| Formula | Space group | Case | Functional | Remark | Result |
|---|---|---|---|---|---|
| Ag3CuGd2Mg2 | No. 224 | - | DFT (PBE) | - | net moment 1.9 μB/atom |
| BiGaO3 | No. 8 | gap: HSE06, wavelength: 589, thickness: 500 | r2SCAN+rVV10 with independent particles and HSE06's gap, where absorption reaches 1 per μm | by direct transitions alone, 0.76 eV above the indirect gap | photon energy at which absorption reaches 1 per μm 4.02 eV |